Calculated properties

compound & space group & case & method & remark & equilibrium activation energy Q for diffusion via N vacancies in the Ta-rich limit, measured from its lowest-energy site [eV] & equilibrium activation energy for diffusion by the N vacancy mechanism, relative to its most stable site (N-rich limit) [eV] \\
\hline
tantalum nitride & P-6m2 & solute Os atoms, chemical-potential range limited by precipitation of the pure elements or by vacancies forming spontaneously, without other compounds as competing phases & optB86b-vdW on r2SCAN geometries & the same calculation in r2SCAN missed its lab check; may not be converged with the cell's size; this route is in doubt & 8.31 & 16.32 \\